Calculated properties

formula, space group, system, theory, remark, theoretical band gap Eg [eV], experiment
Er3Ni2Ga2Si2, Amm2, -, r²SCAN, 4f levels left out, 0.00, -
monoclinic Cs2MgI4, P21/m, -, HSE, -, 4.63, -
orthorhombic AgPbCuMn2Te4, Fmm2, -, r²SCAN, -, 1.13, -
tetragonal GaF3, I4/mcm, -, r²SCAN+U, -, 5.77, GaF3 (R-3c): band gap = 9.8 eV
tetragonal CsAg2BaTe4, I4mm, non-spin-polarized, r²SCAN+rVV10, -, 0.00, -
trigonal Pt2HfO6, P-31m, -, HSE, -, 3.31, -
Na2Cu4S3, C2/m, -, HSE, -, 0.78, -
rhombohedral Ba2AuO2Br, R-3m, -, r²SCAN+rVV10, -, 2.50, -